DFT results

Na2ZrSe3(010) slab [C2/m], 17.9 Å film by mBEEF (remark: doubtful: it includes the strain energy of another functional's geometry) => E_surf 0.68 J/m2
LaGa2Al4 [Cmmm], (100) surface, 6.3 Å film by TM (remark: doubtful: it includes the strain energy of another functional's geometry) => E_surf 1.13 J/m2